Simulation summary

formula, case, theory, remark, surface-normal component of the infrared intensity per cell [km/mol]
α-quartz SiO2(10-10) with a vicinal silanol density of 7.6 nm⁻², "band of the Si-O stretch of OH bonded to Si (the higher in wavenumber of 2 such; 3 modes per cell) at the reacting site before the step O-H* + HfCl4 → O-HfCl3* + HCl, 1.3 nm² surface cell", r2SCAN+rVV10, not checked against measurements, 340